First-principles data

monoclinic Nb3 Ru1 Ta1 (Cm, No. 8) / HISS (remark: doubtful: it includes the strain energy of another functional's geometry) / ΔE_mix vs. R3̄m Nb₄Ru and R3̄m Ta₄Ru: 22.60 meV atom⁻¹